Computed values

The (001) surface of B20 NiSi in P213 (6.7 Å film) was studied in DFT-LDA (remark: doubtful: it includes the strain energy of another functional's geometry), where its surface energy equals 1.2 J/m².
antiperovskite Sc$_{3}$InC was studied in GGA-PBE, where its volume equals 19 Å³ per atom.